First-principles data

Crystal	Symmetry	System	Functional	Remark	Result
triclinic Zr₂ON₂	#1	Si atom occupying a N lattice site, 1a site, fractional coordinates 0.49, 0.8, 0.52, growth limit where the defect forms most readily	r2SCAN with HSE06 band edges	further charges may be stable	defect formation energy ΔHD,q (q = +3, EF = EV) -0.14 eV; defect formation energy ΔHD,q (q = +2, EF = EV) 2.10 eV; defect formation energy ΔHD,q (q = +1, EF = EV) 3.59 eV; defect formation energy ΔHD,q (q = 0, EF = EV) 6.13 eV
inverse spinel MgFe₂O₄	#74	(001)-oriented surface, terminated by half a plane of Fe₂O₄ over Fe, from the bulk band edges	r2SCAN+U	-	EA 5.97 eV
orthorhombic SrS₃	#41	N atom occupying a S lattice site, site multiplicity 8, Wyckoff letter b, coordinates 0.14, 0.17, 0.64	r2SCAN+rVV10 with HSE06 band edges	further charges may be stable	zero-phonon transition energy for electron capture by the q = 0 defect 0.98 eV; relaxation energy for electron capture in charge state 0 0.44 eV; ⟨ħω⟩ (e⁻ capture, initial q = 0) 48 meV; lower limit of the Huang-Rhys parameter for electron capture at q = 0 9.3; classical NMP barrier (e⁻ capture, initial charge state 0) 0.17 eV; Eem (radiative e⁻ capture, initial charge 0) 0.54 eV
titanite-type CaGe2O5	C2/c	Li on Ca's site	r2SCAN with HSE06 band edges	further charges may be stable	acceptor ionization energy (0/1-) 1.39 eV; (0/1-) CTL below the CBM 3.23 eV
BaIrIn2	Cmcm	(010) surface, ending in Ba over 2 In	r2SCAN	-	specific surface energy 0.65 J m⁻²
tetragonal BaSrRu₂Si₂	#99	-	r2SCAN+rVV10	-	exfoliation energy 35.0 meV/Å²; energy of exfoliation 106 meV/atom; density of states D(EF) of the free-standing layer 0.27 per eV per atom; monolayer band overlap 0.23 eV; vacuum level difference between the two sides of the monolayer 0.35 eV
orthorhombic MgScGaO₄	#74	vacancy on the O sublattice, Wyckoff site 8h, x = 0, y = 0.01, z = 0.25, growth conditions giving the lowest defect formation energy	r2SCAN with HSE06 band edges	further charges may be stable	defect formation energy ΔHD,q (q = +2, EF = EV) -3.83 eV; defect formation energy ΔHD,q (q = +1, EF = EV) -0.94 eV; defect formation energy ΔHD,q (q = 0, EF = EV) 2.01 eV
monoclinic La₃SbO₃	#12	Zr atom occupying a La lattice site, Wyckoff site 4i, x = 0.13, y = 0, z = 0.9	r2SCAN with HSE06 band edges	further charges may be stable	(1+/0) CTL above the VBM 0.59 eV; donor ionization energy (1+/0) 0.71 eV; (0/2-) CTL above the VBM 0.81 eV; (0/2-) CTL below the CBM 0.49 eV; (2-/3-) CTL above the VBM 0.93 eV; (2-/3-) CTL below the CBM 0.36 eV